PBEsol predicts that monoclinic ordered AlZrSe₁.₅S₁.₅ in Pm, #6 has a lowest ω_opt(Γ) (< 0 if imaginary) of 92.60 cm⁻¹.
PET-OMat-S (machine-learned potential) predicts that Pb3Zn2Se2Te3 in Imm2 has a lowest ω_opt(Γ) (< 0 if imaginary) of -31.52 cm⁻¹.
SevenNet-0 (machine-learned potential) predicts that NaAlSiSe4 in I-4 has a lowest ω_opt(Γ) (< 0 if imaginary) of 56.05 cm⁻¹.
MACE-MPA-0 (machine-learned potential) gives tetragonal Au₄Ni in I4/mmm, #139 a lowest ω_opt(Γ) (< 0 if imaginary) of 46.40 cm⁻¹.
MACE-MPA-0 (machine-learned potential) predicts that tetragonal HfNb₅AlN₇ in I4mm, #107 has a lowest ω_opt(Γ) (< 0 if imaginary) of -136.3 cm⁻¹.
r2SCAN predicts that tetragonal Rb₂KNbO₄ in I4̄2m, #121 has a lowest ω_opt(Γ) (< 0 if imaginary) of 54.84 cm⁻¹.
PBEsol gives an isolated sheet of ZrSiTe (uniaxial strain εxx = +3%, x ∥ shortest lattice vector) a lowest ω_opt(Γ) (< 0 if imaginary) of 64.72 cm⁻¹.
r²SCAN+D3(BJ) predicts that tetragonal CHN in I4mm (at 1 GPa) has a lowest ω_opt(Γ) (< 0 if imaginary) of 245.0 cm⁻¹.